## LiBeP [P4/nmm]
r2SCAN+rVV10 results
lowest zone-center optical phonon frequency: 206 cm⁻¹
ω_max(Γ) with LO–TO splitting: 638 cm⁻¹
average frequency ω_avg of the polar lattice vibrations: 288 cm⁻¹

## TlAgCdSe2 [I-4m2]
r2SCAN+rVV10 results
lowest zone-center optical phonon frequency: 23 cm⁻¹
highest phonon frequency: 184 cm⁻¹

## Na2CeSe3 [Cmmm]
r2SCAN+rVV10 results
lowest zone-center optical phonon frequency: 73 cm⁻¹
ω_max(Γ) with LO–TO splitting: 234 cm⁻¹

## Sr3As11P3 [P1]
r2SCAN+rVV10 results
lowest zone-center optical phonon frequency: 35 cm⁻¹
ω_max(Γ) with LO–TO splitting: 369 cm⁻¹

## KI3Cl2 [P2/c]
r2SCAN+rVV10 results
lowest zone-center optical phonon frequency: 21 cm⁻¹
ω_max(Γ) with LO–TO splitting: 253 cm⁻¹

## LiCaAs [P63/mmc]
r2SCAN+rVV10 results
lowest zone-center optical phonon frequency: 77 cm⁻¹
highest phonon frequency: 458 cm⁻¹

## K2BeF4 [Pnma]
r2SCAN+rVV10 results
lowest zone-center optical phonon frequency: 60 cm⁻¹
ω_max(Γ) with LO–TO splitting: 910 cm⁻¹

## KGe3P3 [Pmc21]
r2SCAN+rVV10 results
lowest zone-center optical phonon frequency: 43 cm⁻¹
ω_max(Γ) with LO–TO splitting: 401 cm⁻¹

## Ba5Zr5Ge2S19 [P21]
r2SCAN+rVV10 results
lowest zone-center optical phonon frequency: 30 cm⁻¹
ω_max(Γ) with LO–TO splitting: 450 cm⁻¹
average frequency ω_avg of the polar lattice vibrations: 88 cm⁻¹

## MgSiF6 [Imma]
r2SCAN+rVV10 results
lowest zone-center optical phonon frequency: 108 cm⁻¹
ω_max(Γ) with LO–TO splitting: 912 cm⁻¹

## CdThSe3 [Cmcm]
r2SCAN+rVV10 results
lowest zone-center optical phonon frequency: 25 cm⁻¹
highest phonon frequency: 241 cm⁻¹

## AlSiCN [P3m1]
r2SCAN+rVV10 results
lowest zone-center optical phonon frequency: 257 cm⁻¹
ω_max(Γ) with LO–TO splitting: 984 cm⁻¹

## rhombohedral RbGeI3
r2SCAN+rVV10 results
lowest zone-center optical phonon frequency: 21 cm⁻¹
ω_max(Γ) with LO–TO splitting: 170 cm⁻¹
average frequency ω_avg of the polar lattice vibrations: 32 cm⁻¹

## Mg(BF4)2 [P1]
r2SCAN+rVV10 results
lowest zone-center optical phonon frequency: 114 cm⁻¹
ω_max(Γ) with LO–TO splitting: 1312 cm⁻¹

## ordered Hf0.5Zr0.5Se1.5S1.5 [Pm]
r2SCAN+rVV10 results
lowest zone-center optical phonon frequency: 39 cm⁻¹
ω_max(Γ) with LO–TO splitting: 415 cm⁻¹

## KPt2S3 [R-3m]
r2SCAN+rVV10 results
lowest zone-center optical phonon frequency: 53 cm⁻¹
ω_max(Γ) with LO–TO splitting: 356 cm⁻¹

## Bi4Re2O13 [Pc]
r2SCAN+rVV10 results
lowest zone-center optical phonon frequency: 24 cm⁻¹
ω_max(Γ) with LO–TO splitting: 1000 cm⁻¹
smallest principal static dielectric constant: 11.33

## PbTeO3 [P21/c]
r2SCAN+rVV10 results
lowest zone-center optical phonon frequency: 33 cm⁻¹
ω_max(Γ) with LO–TO splitting: 745 cm⁻¹
smallest principal static dielectric constant: 17.08

## LiAuSe [Fddd]
r2SCAN+rVV10 results
lowest zone-center optical phonon frequency: 7 cm⁻¹
ω_max(Γ) with LO–TO splitting: 343 cm⁻¹

## SbBr3 [R-3]
r2SCAN+rVV10 results
lowest zone-center optical phonon frequency: 39 cm⁻¹
ω_max(Γ) with LO–TO splitting: 234 cm⁻¹
smallest principal static dielectric constant: 4.55

## Ag2GeS3 [Cmc21]
r2SCAN+rVV10 results
lowest zone-center optical phonon frequency: 23 cm⁻¹
ω_max(Γ) with LO–TO splitting: 444 cm⁻¹

## CsScSe2 [R-3m]
r2SCAN+rVV10 results
lowest zone-center optical phonon frequency: 63 cm⁻¹
ω_max(Γ) with LO–TO splitting: 292 cm⁻¹

## LaZn3P3 [P63/mmc]
r2SCAN+rVV10 results
lowest zone-center optical phonon frequency: -30 cm⁻¹
highest Γ-point phonon frequency without LO–TO splitting: 360 cm⁻¹

## Cu2CdTiSe4 [I-42m]
r2SCAN+rVV10 results
lowest zone-center optical phonon frequency: 45 cm⁻¹
ω_max(Γ) with LO–TO splitting: 349 cm⁻¹